Computed values

crystal & case & functional & remark & energy of the heaped or upright form less the flat-lying form [eV] \\
\hline
W5 cluster on Mo(110) & not reacted with the substrate & r²SCAN+rVV10 & this method missed its lab check & 1.60 \\
6-atom Ag cluster on the bare, p(2×2)-reconstructed Si(100) surface with buckled dimers & not reacted with the substrate & r²SCAN+rVV10 & this method missed its lab check & 0.88 \\
clean α-MoO$_3$(010) surface with an adsorbed Rh_6 cluster & not reacted with the substrate & PBEsol & the same calculation in r2SCAN+rVV10 missed its lab check; an atom lies within the surface & 0.07 \\
adsorbed W cluster of 3 atoms on alpha-cristobalite SiO$_2$ (101) having 4.9 NH$_2$ sites per nm² & not reacted with the substrate & rev-vdW-DF2 & the same calculation in r2SCAN+rVV10 missed its lab check; may include a change of the surface itself; rests on an intact structure that is metastable against reacting with the surface; the surface is metastable, as it has a lower form & -0.73 \\
Al5 on S-deficient monolayer MoS$_2$ (freestanding, one S vacancy per 16 top S sites) & not reacted with the substrate & r²SCAN+rVV10 & this method missed its lab check; the flat form isn't level & -0.16 \\
4-atom Mo cluster on bare distorted cubic TaN(100) & not reacted with the substrate & PBEsol & the same calculation in r2SCAN+rVV10 missed its lab check; rests on an intact structure that is metastable against reacting with the surface; a soft, vacancy-free slab, unlike the real crystal & 2.14 \\
clean TaC(100) surface with an adsorbed Ti_6 cluster & not reacted with the substrate & RPBE & the same calculation in r2SCAN+rVV10 missed its lab check; its magnetic state differs between methods & 0.68 \\
Ag3 cluster on Ru(0001) & not reacted with the substrate & RPBE & the same calculation in r2SCAN+rVV10 missed its lab check; the heaped form may be barely stable, or a saddle & 0.97 \\
a 4-atom Pd cluster on monolayer h-BN & unreacted with the surface & rev-vdW-DF2 & the same calculation in r2SCAN+rVV10 missed its lab check & -1.36 \\
a 2-atom Cu cluster on bare TiC(100) & unreacted with the surface & r²SCAN+rVV10 & this method missed its lab check & 1.21 \\
supported Mn_2 cluster on a single layer of WS$_2$ & not reacted with the substrate & rev-vdW-DF2 & the same calculation in r2SCAN+rVV10 missed its lab check; rests on an intact structure that is metastable against reacting with the surface; the heaped form may be barely stable, or a saddle; its magnetic state differs between methods & 0.50 \\
clean RuAl(110) surface with an adsorbed Cu_4 cluster & not reacted with the substrate & PBEsol & the same calculation in r2SCAN+rVV10 missed its lab check & 1.13 \\
a 5-atom Ir cluster on bare wurtzite ZnO(10-10) & unreacted with the surface & rev-vdW-DF2 & the same calculation in r2SCAN+rVV10 missed its lab check; a larger cell may hold a lower, longer shape; rests on an intact structure that is metastable against reacting with the surface; the flat form isn't level & 0.27 \\
5-atom Ag cluster on the Ag(111) surface & not reacted with the substrate & PBEsol & the same calculation in r2SCAN+rVV10 missed its lab check & 0.35 \\
a 6-atom Ti cluster on bare MgO(100) & unreacted with the surface & rev-vdW-DF2 & the same calculation in r2SCAN+rVV10 missed its lab check & -1.19 \\
Pt_4 on clean tetragonal W$_2$N(001) (β-Mo$_2$N structure) & not reacted with the substrate & PBEsol & the same calculation in r2SCAN+rVV10 missed its lab check; rests on an intact structure that is metastable against reacting with the surface; the surface is metastable, as it has a lower form & 2.44 \\
2-atom Zn cluster on the bare m-HfO$_2$($\bar{1}$11) surface & not reacted with the substrate & rev-vdW-DF2 & the same calculation in r2SCAN+rVV10 missed its lab check & 0.07 \\
Al6 cluster on Cu(111) & not reacted with the substrate & r²SCAN+rVV10 & this method missed its lab check; a larger cell may hold a lower, longer shape & 1.12 \\
a 4-atom Ru cluster on bare WC(0001), ending in W & unreacted with the surface & RPBE & the same calculation in r2SCAN+rVV10 missed its lab check; a larger cell may hold a lower, longer shape & 2.25 \\
In_4 cluster on TiN(111) with O at 100% of the next-layer N sites & not reacted with the substrate & PBEsol & the same calculation in r2SCAN+rVV10 missed its lab check; an idealized termination & 0.60 \\
Re6 cluster on W(110) & not reacted with the substrate & r²SCAN+rVV10 & this method missed its lab check & 1.45 \\
supported Ta_4 cluster on a single layer of WSe$_2$ & not reacted with the substrate & r²SCAN+rVV10 & this method missed its lab check & -0.95 \\
clean GaN(10$\bar{1}$0) surface with an adsorbed Pt_4 cluster & not reacted with the substrate & PBEsol & the same calculation in r2SCAN+rVV10 missed its lab check & 0.30 \\
a 4-atom In cluster on bare α-Al2O3(0001) & unreacted with the surface & r²SCAN+rVV10 & this method missed its lab check; the flat form isn't level & 0.63 \\
clean NiAl(110) surface with an adsorbed Ni_6 cluster & not reacted with the substrate & RPBE & the same calculation in r2SCAN+rVV10 missed its lab check; the program warned about an electronic state & 0.33 \\
clean AlN(10$\bar{1}$0) surface with an adsorbed Ti_4 cluster & not reacted with the substrate & rev-vdW-DF2 & the same calculation in r2SCAN+rVV10 missed its lab check; the flat form isn't level & 1.89 \\
clean InP(110) surface with an adsorbed Ag_4 cluster & not reacted with the substrate & rev-vdW-DF2 & the same calculation in r2SCAN+rVV10 missed its lab check; an atom lies within the surface; the flat form isn't level & -0.02 \\